First-principles data

compound	system	theory	remark	log10 of the rate constant of molecular desorption in s⁻¹ (150 °C)	log10 of the rate constant of molecular desorption in s⁻¹ (250 °C)
bare Mo(110)	Mo(CO)6 adsorbed on a full inhibitor layer of hexafluoroacetylacetone (enol) (bound by Hhfac → C5HO2F6* + ½ H2; 2.6 per nm²), less one molecule per cell,, 1.54 nm² cell	transition-state theory on rev-vdW-DF2//r2SCAN+rVV10	not checked against measurements; with estimated vibrations	10.4	12.3